Computed values

formula & space group & functional & remark & alloy formation enthalpy from the P6/mmm parent compounds YNi₅ and YRh₅ [meV/atom] \\
\hline
YNiRh₄ & No. 65 & PBEsol & doubtful: the cell and its end members may not have kept one structure & -6.625 \\